gas-phase ion-pair formation e⁻ + Ir(allyl)(CO)2 → Ir(CO)2⁻ + allyl⁺ + e⁻ by PBE0-D3(BJ)//ωB97X-D3(BJ) (remark: not checked against measurements) -> thermodynamic threshold energy at 0 K 9.60 eV